DFT results

| Formula | Symmetry | System | measured | Method | Remark | Result |
|---|---|---|---|---|---|---|
| Zn2HfO4 | Fd-3m | - | - | r2SCAN | - | lattice parameter a 8.659 Å; crystallographic density D<sub>x</sub> 7.637 g/cm³; mean distance to the closest neighbouring atom 2.006 Å |
| Mg3Pt2Au | P4/mmm | - | - | PBEsol | - | atomic volume 16.0 Å^3/atom |
| CaZnGeSe4 | I-4 | - | - | PBEsol | - | atomic volume 26.4 Å^3/atom |
| InTi<sub>2</sub>YC | No. 123 | - | - | SOGGA | without LO-TO splitting | ω<sub>max</sub>(Γ) 613 cm^-1 |
| Ga<sub>2</sub>AsSb | No. 31 | - | GaAs0.5Sb0.5 (alloy, F-43m): band gap = 0.81 eV | HSE06 | - | calculated direct band gap 0.730 eV |
| ZnLaSi<sub>3</sub> | No. 119 | - | - | MACE-MPA-0 (machine-learned potential) | - | enthalpy of formation -0.28 eV atom⁻¹ |
| VTiSi | No. 129 | - | - | HSEsol | - | density of states within about 0.2 eV of the Fermi energy 0.416 states/eV per atom |
| Pt2Mo-type Ni<sub>2</sub>Mo | No. 71 | biaxial ε<sub>∥</sub> = -1.5%, (001) plane | - | PBEsol | - | atomic volume 11.7 Å^3/atom |
| Ga<sub>2</sub>Te<sub>5</sub> (digallium pentatelluride) | No. 87 | uniaxial strain ε = +2.25% along [100] | - | LDA | - | strain energy 2.182 meV/atom; applied uniaxial stress (σ > 0 for tension) 1.041 GPa |
| La<sub>2</sub>Ge<sub>2</sub>Se | No. 166 | 8 GPa | - | PBEsol | - | min. optical phonon freq. at Γ (imag. as negative) 115.4 cm^-1 |
| Pd<sub>3</sub>Mg<sub>2</sub>Ca | No. 123 | - | - | HSE06 | - | atomic volume 17.8 Å^3/atom |
| Al<sub>3</sub>InTeSe<sub>3</sub> | No. 8 | - | - | HSE06+D3(BJ) | - | calculated band gap 1.52 eV |
| MoHfSi<sub>2</sub>C<sub>4</sub> | No. 156 | - | - | HSE06 | - | density of states within about 0.2 eV of the Fermi energy 0.265 states/eV per atom |
| MgCaTe<sub>2</sub> | No. 166 | biaxial ε<sub>∥</sub> = -1.2%, (0001) plane | - | ωB97X | - | calculated band gap 6.57 eV |
| Ca<sub>2</sub>SrTeSe<sub>2</sub> | No. 8 | - | - | HSE06 | - | atomic volume 29.8 Å^3/atom |
| GaAl<sub>5</sub> | No. 5 | - | - | PBEsol | doubtful: the cell and its end members may not have kept one structure | enthalpy of mixing ΔH<sub>mix</sub> with respect to pure R-3m gallium and R-3m aluminum -28.59 meV/atom |